Computed values

r²SCAN+rVV10 run on SF6 adsorbed at the bare (100) face of cubic TaN, distorted, coverage 0.65 per nm², reacted: split into SF2 (on Ta) and 4 × F (on Ta), 4 S-F bonds opened (remark: the thin slab distorts; the surface is metastable, as it has a lower form) finished: QTAIM net charge on the adsorbate's original atoms = -2.78 e, ΔWF on adsorption = 0.98 eV
r²SCAN+rVV10 run on SnCl4 adsorbed on bare Co(0001), coverage 1.19 per nm², reacted: split into Sn (on Co) and 4 × Cl (on Co), 4 Sn-Cl bonds opened finished: QTAIM net charge on the adsorbate's original atoms = -1.82 e, ΔWF on adsorption = -0.24 eV, absolute net spin population of the adsorbate from Hirshfeld analysis = 0.00 Bohr magnetons
r²SCAN+rVV10 run on CH2 at the mono-H-terminated Si(111) surface, one H per topmost Si, coverage 0.87 per nm², reacted: CH3 (with H from the surface, on Si) finished: QTAIM net charge on the adsorbate's original atoms = -0.69 e, adsorption-induced change in vacuum level, ΔE_vac = -0.16 eV, absolute net spin population of the adsorbate from Hirshfeld analysis = 0.00 Bohr magnetons